Simulation summary

[LAK on r²SCAN geometries] non-crystalline In-Zn oxide of metal composition In:Zn = 1:2, Zn atom (bonded to 5 O; to 4 O without the defect; 3.97 Å from the defect) at interstitial H (charge -1; as a hydroxyl; nearest metals Zn at 2.4 Å, In at 2.4 Å, In at 2.8 Å, Zn at 3.0 Å and In at 3.0 Å) (remark: such values missed their lab check; a learned potential made the glass; it may ionize in a larger cell; metals trap two of the electrons, and in HSE06 such forms are almost never as stable as charge +1; the sign means little, as η is near 1): quadrupole coupling C_Q of ⁶⁷Zn = 21.1 MHz
[HSE06 hybrid DFT] wurtzite Al0.75Sc0.25N in which Mg replaces 2.08% of the cations and O replaces 2.08% of the anions, cell and ions relaxed to zero stress, single Al35Sc12MgN47O SQS cell (remark: the same calculation in r2SCAN+rVV10 missed its lab check): electromechanical coupling kt² = 17.5 %
[ωB97M-V/C-PCM//B3LYP-D4] H3O⁺-assisted cleavage of the Si-Si bond in the silicon model cluster Si(OH)3-SiH3 by HF in water, extra explicit H2O: 3, etchant: 1 mol/L, preassociated, mechanism: associative (remark: this method missed its lab check; the change with temperature is unreliable): log10 of the Eyring rate per bond in s⁻¹ (80 °C, 1 mol/L of preassociated etchant) = -6.4
[r2SCAN meta-GGA] low-density amorphous structure of InGaZnO4 at 5.24 grams per cubic centimetre, Ga atom (with a share of the trapped electrons; neighbours O at 1.86, 1.87 and 1.91 Å; nearest metal In at 2.64 Å; 2.85 Å from the defect) at interstitial H (charge -1; as a hydroxyl; nearest metals Zn at 2.7 Å, In at 2.8 Å, Ga at 2.8 Å, In at 3.0 Å and Zn at 3.1 Å) (remark: a learned potential made the glass; metals trap two of the electrons, and in HSE06 such forms are almost never as stable as charge +1; includes a lasting rearrangement of the glass): gain of s electrons in the atom's sphere (relative to the same atom without the defect) = 0.09
[transition-state theory on rev-vdW-DF2//r²SCAN+rVV10] amorphous SiO2 surface with an OH density of 4.1 nm⁻², reaction [C4H12NSi]* + Mo(CO)6 → [C4H12NSi]Mo(CO)5* + CO at a full inhibitor layer of bis(dimethylamino)dimethylsilane (bound by SiMe2(NMe2)2 + H* → SiC4H12N* + C2H7N; 2.1 per nm²), less one molecule per cell,, 1.45 nm² surface unit cell, gas-phase pressure of 10 Pa (remark: not checked against measurements; an unconfirmed saddle; one patch of a glass that a learned potential made; the reference layer relaxed to a lower form; the slab has a lower form; with estimated vibrations): log10 of the net rate per site in s⁻¹, ignoring competing reactions (150 °C) = -15.5, log10 of the net rate per site in s⁻¹, ignoring competing reactions (250 °C) = -12.5, log10 of the net rate per site in s⁻¹, ignoring competing reactions (350 °C) = -10.4
[r²SCAN+rVV10//rev-vdW-DF2] elementary step CH3C(CH2)C(CH2)CH2* + O* → CH3C(CH)C(CH2)CH2* + OH* on Ru(10-15) (remark: the same calculation in rev-vdW-DF2 missed its lab check): activation barrier from the separately adsorbed reactants = 1.91 eV
[HSE06 on r²SCAN geometries] amorphous phase of In-Ga-Zn-O with 2:1:2 cation stoichiometry, O atom (bonded to 2 In and 1 Zn; 3.35 Å from the defect) at interstitial H (charge -1; as H on metal; nearest metals Zn at 1.7 Å, Zn at 1.7 Å, In at 2.7 Å, In at 3.2 Å and Zn at 3.4 Å) (remark: such values missed their lab check; a learned potential made the glass; usually not the lowest form at this charge): quadrupole coupling C_Q of ¹⁷O = 4.66 MHz
[rev-vdW-DF2//r²SCAN+rVV10] wurtzite CoO(0001) with 5.7 bridging OH per nm² (a model of cobalt's native oxide), full inhibitor layer of acetylacetone (enol) (bound by Hacac + OH* → C5H7O2* + H2O), 1.40 nm² cell, 2.8 molecules per nm² (remark: r2SCAN+rVV10 missed its lab check on layers' densities and losses; this method nearly closes the oxide's gap): mean reaction energy per molecule = -0.59 eV, reaction energy of putting back the most weakly held molecule = -0.36 eV
[HSE06 on r²SCAN geometries] amorphous phase of In-Ga-Zn-O with 2:2:1 cation stoichiometry, O atom (bonded to 2 In and 1 Ga; 3.20 Å from the defect) at interstitial H (charge -1; as H on metal; nearest metals Ga at 1.6 Å, In at 2.5 Å, Zn at 3.3 Å, Zn at 3.3 Å and In at 3.3 Å) (remark: such values missed their lab check; a learned potential made the glass; usually not the lowest form at this charge): quadrupole coupling C_Q of ¹⁷O = 6.33 MHz
[r²SCAN on HSE06 geometries] monoclinic HfO2, interstitial Mo, charge +2, spin 1, about Ci symmetry, nucleus: Hf with 7 O at 2.03 to 2.25 Å, 3.3 Å from the atom with the most spin, mean of 2 alike (remark: the ground state is unsure): net spin on the atom (in its Voronoi cell) = 0.000 electrons
[r2SCAN meta-GGA] amorphous phase of In-Ga-Zn-O with 1:3:6 cation stoichiometry, O atom (bonded to 2 Ga and 2 Zn; 3.01 Å from the defect) at an O vacancy holding one H (charge -1; as H on metal; the missing O was bonded to 1 In and 2 Zn; nearest metals Zn at 1.8 Å, In at 2.1 Å, Zn at 2.8 Å, Zn at 2.8 Å and Zn at 3.0 Å) (remark: such values missed their lab check; a learned potential made the glass; it may ionize in a larger cell; metals trap two of the electrons, and in HSE06 such forms are almost never as stable as charge +1): quadrupole coupling C_Q of ¹⁷O = 1.93 MHz, field-gradient asymmetry η = 0.81
[r²SCAN + harmonic transition-state theory] a C dangling bond (backed by three Si) near the interface of Al2O3 on 4H-SiC(0001), 1.0 Å into the 4H-SiC from interface 2, the C face, (000-1), of 4H-SiC against Al2O3, total charge +1, reaction: among the atoms of C-H + H on an anion, a step that breaks C-H, O-Al and O-H and forms C-H, O-H and Al-O (remark: one path at one site in one model; a more direct path may be much lower; only H's modes are counted; no tunnelling; not checked against measurements): kinetic isotope effect on the forward rate, hydrogen over deuterium (at 125 °C) = 5.4, kinetic isotope effect on the forward rate, hydrogen over deuterium (at 400 °C) = 2.8, kinetic isotope effect on the reverse rate, hydrogen over deuterium (at 125 °C) = 5.4, kinetic isotope effect on the reverse rate, hydrogen over deuterium (at 400 °C) = 2.7
[B2GP-PLYP-D3(BJ)//ωB97X-D3(BJ)] gas-phase dissociative electron attachment e⁻ + ZnHPh → ZnH + Ph⁻ (remark: not checked against measurements): thermochemical threshold energy at 0 K = 2.52 eV
[CCSD(T)//ωB97X-D3(BJ)] CF3C⁺ (rearranged) + O + 2e⁻ channel in the electron ionization of gas-phase CF3CO, parent molecule: trifluoroacetyl radical (remark: not checked against measurements): thermochemical threshold energy at 0 K = 16.51 eV
[transition-state theory on r²SCAN+rVV10] non-crystalline Si3N4 with 4.3 surface NH2 and 4.3 surface NH per square nanometer, reaction [C4H7O2]* + MoO2Cl2 → Cl* + [C4H7O2]MoO2Cl at a full inhibitor layer of butanoic acid (bound by nPrCOOH + NH2* → C4H7O2* + NH3; 4.3 per nm²), 1.16 nm² surface unit cell, gas-phase pressure of 10 Pa (remark: not checked against measurements; a higher saddle may lie on the way; from a constrained structure, not a true saddle; its edge-sharing tetrahedra may be unusually reactive; one patch of a glass that a learned potential made; other bonds change too; the slab has a lower form; the true top may be higher; with estimated vibrations): log10 of the net rate per site in s⁻¹, ignoring competing reactions (250 °C) = -23.5, log10 of the net rate per site in s⁻¹, ignoring competing reactions (400 °C) = -18.3, log10 of the net rate per site in s⁻¹, ignoring competing reactions (550 °C) = -15.0
[PBEsol + Landauer transport] C54 TiSi2(001) / one sheet of h-BN / C54 TiSi2(001) junction, listed from the bottom up, matched at 1:4:1 surface cells, strained by up to 2.8%, each crystal's close-packed rows turned from the last one's by 29° then 29°, with a the shortest axis and c the longest, taking the sheet's zigzag rows (remark: the same calculation in r2SCAN missed its lab check on sharp joins of pure metals; an idealized interface): specific resistance = 6.72 fΩ m², mean electron reflection probability = 77.4 %, Landauer conductance per area = 0.1152 ×10¹⁵ S/m²
[rev-vdW-DF2] CH3C(CH)OH(a) → CH2C(CH)OH(a) + H(a) on the Pt(111) facet (remark: not checked against measurements): reaction energy (each species adsorbed separately) = -0.01 eV
[B2GP-PLYP-D3(BJ)//ωB97X-D3(BJ)] dissociative electron attachment to gas-phase H2NCH2CH2NH2 yielding CH2NH2⁻ + CH2NH2, parent molecule: ethylenediamine (remark: not checked against measurements): thermochemical threshold energy at 0 K = 3.71 eV
[harmonic transition-state theory on r²SCAN+rVV10//rev-vdW-DF2] reaction Mo(NH3)* → Mo* + NH3* on Mo/N-terminated β-Mo2N(001) (remark: the same calculation in rev-vdW-DF2 missed its lab check on barriers): log10 of the forward rate constant in s⁻¹ (200 °C) = 4.5, log10 of the forward rate constant in s⁻¹ (300 °C) = 5.9, log10 of the forward rate constant in s⁻¹ (400 °C) = 6.8
[PBE0-D3(BJ) on r²SCAN+rVV10 geometries] Si36F8O68 model of FSG (SiOF) containing 7 atom % F, reaction Si-F + HCl → Si-Cl + HF of one molecule with one Si-F bond, one bond (r = 1.58 Å) selected for low ETS, attacked Si with r(Si–F) = 1.58 Å and r(Si–O) = 1.61/1.61/1.61 Å, leaving F CN = 1 (Si) (remark: the glass is a bond-switching model): calculated gap of the cell at Γ (before the molecule comes) = 8.45 eV, calculated gap of the cell at Γ (with the molecule beside it, before it reacts) = 8.03 eV, calculated gap of the cell at Γ (at the transition state) = 8.24 eV, calculated gap of the cell at Γ (in the product) = 8.35 eV
[r2SCAN meta-GGA] Al3Ti (space group I4/mmm, tetragonal), Ni dopant on an Al site, Al site (2b) in the TiAl3-type structure (remark: it's magnetic in only some functionals): relaxation volume (256-site supercell) = -3.8 Å³, distance from the defect atom to the nearest Ti atom = 2.72 Å, Bader charge of the Ni defect atom = -0.99 e, local magnetic moment of the Ni defect atom along the cell's = 0.61 μB
[RPBE//rev-vdW-DF2] reaction MoH2(Cp)* → MoH2* + (Cp)* on Si-terminated hexagonal MoSi2(10-11) (remark: this method puts whole depositions too far uphill; the surface itself rearranges; an adsorbed atom has sunk below the surface): reaction energy (each species adsorbed separately) = 2.27 eV
[DFT (PBEsol)] Si0.25Ge0.75(001) slab with 2×1 reconstruction and H passivation of the remaining surface sites, band of the symmetric Ge-H stretch of GeH3 bonded to Si (2 modes per cell) at the reacting site after the step Ge2H6(g) → GeH3* + GeH3* (at the two atoms of one dimer (bare Si and bare Si)), 2.5 nm² surface cell (remark: the product may have lower forms): mean length of the stretching bonds = 1.538 Å
[ωB97M-V/SMD//B3LYP-D4] aqueous cleavage of the Si-O bond of Si(CH3)-O at a corner of the cage Si4O6, whose other corners bear H (a cluster model of a low-k organosilicate) by HF with H3O⁺, extra explicit H2O: 3, etchant: 1 mol/L, preassociated, mechanism: associative (remark: this method missed its lab check; in ωB97M-V/SMD it lies below a neighboring minimum, so is no barrier from that side): Gibbs energy of the first transition state relative to the separated reactants (Si-F forms and 2 H transfers, 25 °C) = 66.8 kJ/mol
[LAK + Landauer transport] the Σ19 (331)[1-10] symmetric tilt grain boundary in fluorite NiSi2 (remark: the same calculation in r2SCAN missed its lab check on pure metals' clean boundaries): specific resistance = 2.13 fΩ m², mean electron reflection probability = 53.2 %, Landauer conductance per area = 0.2496 ×10¹⁵ S/m²
[rev-vdW-DF2] CH2CO on the (111) surface of iridium: shortest bond from adsorbate C to surface Ir = 2.06 Å, shortest bond from adsorbate O to surface Ir = 2.09 Å, longest C-H bond length within the adsorbate = 1.10 Å, C-C bond length within the adsorbate = 1.45 Å, C-O bond length within the adsorbate = 1.30 Å
[r²SCAN+rVV10] pseudomorphic Fe on bare ZrN(100), 3 monolayers: work function = 4.08 eV, shortest distance from the first layer to substrate N = 1.98 Å, Bader charge per atom of the first layer = -0.05 e, magnitude of the top layer's Hirshfeld spin moment per atom = 3.21 μB, top layer's d-band centre relative to the Fermi level = -1.15 eV
[transition-state theory on HSE06-D3(BJ)//r²SCAN+rVV10] amorphous TiO2 surface with an OH density of 4.1 nm⁻², bis(ethylcyclopentadienyl)ruthenium adsorbed on a full inhibitor layer of aniline (bound by aniline + OH* → C6H6N* + H2O; 2.7 per nm²), surface cell area 1.46 nm² (remark: not checked against measurements; one patch of a glass that a learned potential made; with estimated vibrations): Arrhenius activation energy of molecular desorption (250 °C) = 1.12 eV, log10 of the rate constant of molecular desorption in s⁻¹ (150 °C) = 4.9, log10 of the rate constant of molecular desorption in s⁻¹ (250 °C) = 7.5, log10 of the rate constant of molecular desorption in s⁻¹ (350 °C) = 9.2
[r2SCAN meta-GGA] β-Ga2O3 (C2/m) with Ti on 2.5% of the Ga sites (9.5×10²⁰ cm⁻³), periodic array of neutral dopants, site beside 6 O, at the undoped r2SCAN lattice, no spin-orbit coupling (remark: the same calculation in HSE06 missed its lab check; dopant states pin the Fermi level, so the carrier count is an estimate): optical effective mass along a (undoped host with as many electrons in rigid bands) = 0.312 m_e, optical effective mass along b (undoped host with as many electrons in rigid bands) = 0.312 m_e, optical effective mass normal to a and b (undoped host with as many electrons in rigid bands) = 0.300 m_e
[r²SCAN+rVV10] wurtzite GaN with Ca on 25% of the cation sites and Zr on 25% of the cation sites, stress-free, one quasi-random Ga24Ca12Zr12N48 cell, single domain: clamped-ion piezoelectric constant e33 = -0.72 C/m², internal-strain part of the piezoelectric constant e33 = 3.01 C/m², clamped-ion elastic constant C33 = 306 GPa
[HSE06-D3(BJ)//r²SCAN+rVV10] bare bixbyite In2O3(111), reaction InCl3(THF)2* + 3 H* (on O) → In vacancy holding 3 H + InCl3(THF)2(g) at a top In atom (originally bonded to 5 O), 1.78 nm² cell (remark: not checked against measurements; a state may be metastable): desorption energy of the etch product = 2.66 eV
[rev-vdW-DF2 with HSE06 band edges] rhombohedral YOF, S dopant on an O site, using elemental reference phases for the atomic chemical potentials (remark: not checked against measurements): formation energy with Fermi level in mid gap = 4.72 eV, most stable charge with Fermi level in mid gap = 0.00 e